First-principles data

At the r2SCAN level, NbPd5As (P4/mmm) shows an elastic constant C11 of 215 GPa, an elastic constant C12 of 161 GPa, an elastic constant C13 of 150 GPa, an elastic constant C33 of 201 GPa, an elastic constant C44 of 56.9 GPa and an elastic constant C66 of 71.9 GPa.

According to r2SCAN, CaCu3Ga4 (P4/mmm, tetragonal) has a number of 3d electrons per copper atom in filled states of 9.7, an occupied Cu 3d band centre relative to E_F of -3.50 eV, a number of 4s electrons per gallium atom in filled states of 1.2, an occupied Ga 4s band centre relative to E_F of -6.28 eV, a number of 4p electrons per gallium atom in filled states of 2.3 and an occupied Ga 4p band centre relative to E_F of -3.49 eV.

At the r2SCAN level, Ag8ZnGa6 (R-3, rhombohedral) shows a real permittivity ε′ at 633 nm of -18 and an ε_2 at 633 nm of 23.

According to r2SCAN shifted to the HSE06 gap, CrCm2O6 (C2/c, monoclinic) has a theoretical absorption threshold measured from the band-gap energy of 0.07 eV, a threshold energy for direct absorption of 10 per micrometer of 2.82 eV, an α_dir(589 nm) of 0.00 per μm and an ideal solar cell efficiency for a 0.5 μm thick absorber with direct absorption only of 9.6 %.

According to r2SCAN+rVV10, FrCr5Te8 (C2/m, monoclinic) has an EFG V_zz (Fr) of 18.3 ×10²¹ V/m² and an asymmetry parameter of the electric field gradient at Fr of 0.45.

According to r2SCAN+rVV10, C16H16BrNO4 (Cc, monoclinic) has a CBM effective mass of 14.00 m_e.

At the r2SCAN level, NiAsTe (P21/c, monoclinic) shows an avg. Im ε_inter for λ from 800 to 2500 nm of 26.

At the r2SCAN+rVV10 level, RbEuAsS3 (P21/c, monoclinic) shows a B/G ratio of 1.99, a P-wave velocity V_P of 3.23 km/s, a shear wave velocity of 1.77 km/s, an average speed of sound of 1.97 km/s, a Debye characteristic temperature of 198 K and a minimum phonon thermal conductivity of 0.43 W m⁻¹ K⁻¹.

According to r2SCAN+rVV10, Cs3KPo2 (P-4m2) has an electron DOS mass m_de of 0.30 m_e, a conduction band effective density of states N_c at 300 K of 4.1e+18 cm⁻³, an energy difference between the first and second conduction bands of 0.82 eV, a hole effective mass of 2.7 m_e, a hole density-of-states effective mass of 2.6 m_e and an effective density of states at the valence band edge at 300 K of 1e+20 cm⁻³.

At the r2SCAN level, Zr3Ti4 (P63/m, hexagonal) shows a number of 4d electrons per zirconium atom in filled states of 3.2, an occupied Zr 4d band centre relative to E_F of -1.58 eV, a number of 3d electrons per titanium atom in filled states of 2.8 and an occupied Ti 3d band centre relative to E_F of -1.32 eV.

According to r2SCAN, Sc3NiRu2 (Cmmm, orthorhombic) has a magnitude of the Ru quadrupole coupling constant of 23.2 MHz and a highest ν_NQR(Ru) of 6.69 MHz.

According to r2SCAN, NdNi2Ge2 (I4/mmm) has an interband contribution to ε_2 at 0.5 eV of 56, an interband contribution to ε_2 at 0.75 eV of 28, an interband contribution to ε_2 at 1 eV of 15, an interband contribution to ε_2 at 1.25 eV of 11, an interband contribution to ε_2 at 1.5 eV of 11 and an interband contribution to ε_2 at 2 eV of 9.0.

According to r2SCAN+rVV10, Ca2Ag2USe6 (C2/m, monoclinic) has a formation energy per atom of -1.2 eV atom⁻¹.

According to r2SCAN, Rb3AuH4 (Pmmn, orthorhombic) has a B_0 of 18 GPa.

At the r2SCAN level, Fr2LuAgF6 (Fm-3m, cubic) shows an atomic volume of 20 Å³ per atom.

At the r2SCAN+U level, 6H-perovskite Ba3FeIr2O9 shows a shortest Ir–O distance of 1.97 angstrom, a shortest Fe–O distance of 2.02 angstrom and a shortest Ba–O distance of 2.87 angstrom.

At the r2SCAN+rVV10 shifted to the HSE06 gap level, Au2InAlTe4 (I-4, tetragonal) shows an ordinary index n_o at 589 nm (E ⊥ c) of 4.41 and a refractive index for 589 nm light polarised parallel to the c-axis of 4.14.

At the r2SCAN level, Ca2ZnIn3 (Pmm2) shows a reflectance trough wavelength of 420 nm and a reflectivity at the dip of 47 %.

At the r2SCAN+rVV10 shifted to the HSE06 gap level, C13H15NO3 (P-1, triclinic) shows a n(589 nm) at 50° from the a axis of 1.56, a refractive index at 589 nm at 50° to the c axis of 1.80 and a n(589 nm) at 44° from the a axis of 2.01.

According to HSE06, MnBr2·4H2O (P21/c, monoclinic) has a theoretical smallest direct gap of 5.00 eV.

At the r2SCAN level, Y2Pd4GeSi3 (P-4m2, tetragonal) shows a Drude plasma energy ħΩ_p of 5.09 eV, a root mean square (RMS) electron velocity on the Fermi surface of 6.10 ×10⁵ m/s, a ρ_0 × λ of 12.1 ×10⁻¹⁶ Ω m², a plasma frequency along the direction where it is lowest of 3.67 eV, a largest principal value of ω_p of 5.67 eV and a best-axis ρλ of 9.93 ×10⁻¹⁶ Ω m².

At the r2SCAN level, Cs4AuF (Cmcm, orthorhombic) shows an atomic volume of 68 Å³ per atom.

At the HSE06 level, CaLa2PtO6 (P21/c, monoclinic) shows a theoretical smallest direct gap of 4.07 eV, a theoretical SOC-corrected band gap of 3.98 eV and a theoretical direct band gap with SOC of 3.98 eV.

According to r2SCAN, BaMgAl2Sn (Imm2, orthorhombic) has an average QTAIM charge of Ba of 1.20 e, an average QTAIM charge of Mg of 1.42 e, an average QTAIM charge of Al of -0.35 e and an average QTAIM charge of Sn of -1.90 e.